DFT results

| crystal | system | theory | remark | result |
|---|---|---|---|---|
| non-crystalline In-Zn oxide of metal composition In:Zn = 2:1 | O atom (of a hydroxyl; neighbours In at 2.13 Å (which has 6 O), In at 2.16 Å (6 O); H at 0.992 Å; 0.99 Å from the defect) at interstitial H (charge +1; as a hydroxyl; nearest metals In at 2.6 Å, In at 2.7 Å, In at 3.0 Å, In at 3.1 Å and In at 3.1 Å), 1 eV smearing, energy calibration from the experimental ZnO peak position | r2SCAN with half a core hole | such values missed their lab check; a learned potential made the glass; includes a lasting rearrangement of the glass | oxygen K-edge XAS onset (0.25 Mb cross-section threshold) 532.67 eV; O K-edge XAS centroid (528–548 eV) 539.97 eV; O K-edge NEXAFS peak position (1st of 2) 534.3 eV; O K-edge XAS peak position (peak 2 of 2) 540.6 eV |
| amorphous Ga-Zn oxide (Ga:Zn = 1:2) | O atom (neighbours Ga at 1.92 Å (which has 5 O), Zn at 1.93 Å (4 O), Zn at 1.94 Å (4 O)), defect-free, quenched sample 2, 1 eV broadening, energy scale calibrated to ZnO's measured peak | r2SCAN with a full core hole | such values missed their lab check; a learned potential made the glass | oxygen K-edge XAS onset (0.25 Mb cross-section threshold) 531.71 eV; O K-edge XAS centroid (528–548 eV) 538.78 eV; O K-edge NEXAFS peak position (1st of 3) 533.6 eV; O K-edge XAS peak position (peak 2 of 3) 537.9 eV; O K-edge XANES peak position (peak 3 of 3) 545.9 eV |
| non-crystalline Ga-Zn oxide of metal composition Ga:Zn = 5:1 | O atom (neighbours Ga at 1.84 Å (which has 3 O), Ga at 1.86 Å (4 O), Zn at 1.87 Å (4 O); 2.96 Å from the defect) at an O vacancy (charge 0; the missing O was bonded to 3 Ga; nearest metals Ga at 1.5 Å, Ga at 1.6 Å, Ga at 2.2 Å, Ga at 3.4 Å and Ga at 3.7 Å), 1 eV smearing, energy calibration from the experimental ZnO peak position | r2SCAN with half a core hole | such values missed their lab check; a learned potential made the glass | oxygen K-edge XAS onset (0.25 Mb cross-section threshold) 532.83 eV; O K-edge XAS centroid (528–548 eV) 539.31 eV; O K-edge NEXAFS peak position (1st of 2) 535.6 eV; O K-edge XAS peak position (peak 2 of 2) 543.8 eV |
| non-crystalline Ga-Zn oxide of metal composition Ga:Zn = 2:1 | O atom (neighbours Ga at 1.89 Å (which has 4 O), Ga at 1.96 Å (5 O), Ga at 2.17 Å (5 O), Ga at 2.18 Å (5 O)), non-defective cell, melt-quench realization 2, spectrum broadened by 1 eV, photon energies calibrated using the experimental ZnO peak | LAK with a full core hole on r2SCAN geometries | such values missed their lab check; a learned potential made the glass | oxygen K-edge XAS onset (0.25 Mb cross-section threshold) 532.71 eV; O K-edge XAS centroid (528–548 eV) 538.64 eV; O K-edge NEXAFS peak position (1st of 3) 534.9 eV; O K-edge XAS peak position (peak 2 of 3) 541.3 eV; O K-edge XANES peak position (peak 3 of 3) 546.3 eV |